Compound  Symmetry  Functional  Result
ScCrRh2  P4/mmm  r²SCAN+SOC  orbital contribution to the Cr magnetic moment with spins oriented along the c axis 0.009 μB; orbital moment of Cr for a-axis magnetisation 0.012 μB
Tl2Mn3S6  C2/m  r²SCAN+SOC  local orbital moment on Tl with [0.04 0 1] as the spin quantisation axis -0.023 μB; orbital moment μ_L of Tl for b-axis magnetisation -0.022 μB
MgMnRu2C  P4/mmm  r²SCAN+SOC  orbital moment of Ru for a-axis magnetisation 0.046 μB; orbital moment of C for a-axis magnetisation -0.004 μB; orbital contribution to the Mn magnetic moment with spins oriented along the c axis 0.027 μB; orbital contribution to the Ru magnetic moment with spins oriented along the c axis 0.022 μB; orbital contribution to the C magnetic moment with spins oriented along the c axis 0.000 μB
NbMnCoPt  Pmmm  r²SCAN+SOC  orbital contribution to the Mn magnetic moment with spins oriented along the c axis 0.004 μB; orbital contribution to the Co magnetic moment with spins oriented along the c axis 0.043 μB; orbital contribution to the Pt magnetic moment with spins oriented along the c axis 0.001 μB; orbital moment μ_L of Mn for b-axis magnetisation 0.021 μB
LiCrV2O7  C2  r²SCAN+SOC  local orbital moment on Cr with [1 0 0.73] as the spin quantisation axis -0.026 μB
ScCrPd4Ga2  P4/mmm  r²SCAN+SOC  orbital contribution to the Cr magnetic moment with spins oriented along the c axis -0.001 μB; orbital moment of Cr for a-axis magnetisation -0.004 μB
PdPt3Cu2  P-3m1  r²SCAN+SOC  orbital contribution to the Pd magnetic moment with spins oriented along the c axis 0.037 μB; orbital moment of Pd for a-axis magnetisation 0.008 μB
SrMnCuAs2  I-4m2  r²SCAN+SOC  orbital contribution to the Mn magnetic moment with spins oriented along the c axis 0.016 μB; orbital contribution to the As magnetic moment with spins oriented along the c axis 0.004 μB; orbital moment of Mn for a-axis magnetisation 0.017 μB; orbital moment of As for a-axis magnetisation 0.005 μB